GGA-PBEsol predicts that ordered CdSe0.5Te0.5 in R3m has a volume of 31.1 Å³/atom.
PET-OMat-S (machine-learned potential) predicts that LaPtIn4Ga2 in P4/mmm has a volume of 23.5 Å³/atom.
HSE06 hybrid DFT gives CoSn8 in P-62m an energy of formation of 0.18 eV/atom.
HSE06 hybrid DFT predicts that ScTiTaO6 in P-31c has an energy of formation of -3.28 eV/atom.